{"compound": "zinc-blende GaSb", "space_group": "F-43m", "system": "Sc on Ga's site, charge 0, atom: Sb with 3 Ga at 2.64 to 2.65 Å and 1 Sc at 2.81 Å, 2.8 Å from the defect", "method": "PBEsol ΔSCF on r²SCAN geometries", "remark": "such values missed their lab check, which had only other elements; one k-point can split like atoms by about 0.3 eV", "ΔBE(Sb 3d) vs. defect-free bulk [eV]": -0.28}
{"compound": "diamond-cubic Ge", "space_group": "Fd-3m", "system": "Sb on Ge's site next to Si on Ge's site, at the measured lattice, charge +1, atom: Sb with 1 Si at 2.58 Å and 3 Ge at 2.63 Å, part of the defect", "method": "PBEsol ΔSCF on r²SCAN geometries", "remark": "such values missed their lab check, which had only other elements; one k-point can split like atoms by about 0.3 eV", "Sb 3d core-level binding energy shift relative to substitutional Sb on the Ge site in charge state +1 [eV]": 0.03}
{"compound": "rhombohedral lanthanum aluminate", "space_group": "R-3c", "system": "Sb substitutional on Al (Sb_Al), charge 0, atom: Sb with 6 O at 2.08 to 2.18 Å, part of the defect", "method": "PBEsol ΔSCF on r²SCAN geometries", "remark": "such values missed their lab check, which had only other elements", "Sb 3d core-level binding energy shift relative to substitutional Sb on the Al site in charge state +2 [eV]": -1.75}